{"formula": "cubic W3Co2C", "sg": "P4_132, No. 213", "xc": "r2SCAN", "volume [Å³ per atom]": 12.5}
{"formula": "monoclinic Zn6GaZrTiO4N5", "sg": "Cc, No. 9", "xc": "HSE06", "volume [Å³ per atom]": 12.4}
{"formula": "SrTbIr4", "sg": "R-3m", "xc": "r2SCAN", "volume [Å³ per atom]": 18.5}
{"formula": "orthorhombic NaAlHfO4", "sg": "Pnma, No. 62", "xc": "HSE06", "volume [Å³ per atom]": 12.1}
{"formula": "HgSn(BO3)2", "sg": "R-3", "xc": "r2SCAN+rVV10", "volume [Å³ per atom]": 10.9}
{"formula": "cubic Sc2NiGa", "sg": "Fm-3m, No. 225", "xc": "r2SCAN", "volume [Å³ per atom]": 17.2}
{"formula": "trigonal BaLaCuZnSi2", "sg": "P3m1, No. 156", "xc": "r2SCAN", "volume [Å³ per atom]": 24.0}
{"formula": "Cd2GeSiP4", "sg": "I-4", "xc": "HSE06", "volume [Å³ per atom]": 21.9}
{"formula": "tetragonal Y4SbTe4", "sg": "I4/m, No. 87", "xc": "PBEsol", "volume [Å³ per atom]": 30.8}
{"formula": "MgCd2ZnGe4N8", "sg": "P-4", "xc": "HSE06+D3", "volume [Å³ per atom]": 12.0}
{"formula": "cubic ordered CoGe0.25Si1.75", "sg": "Fd-3m, No. 227", "xc": "r2SCAN", "volume [Å³ per atom]": 12.7}
{"formula": "LiCrSiO4", "sg": "Pnma", "xc": "HSE06", "volume [Å³ per atom]": 9.6}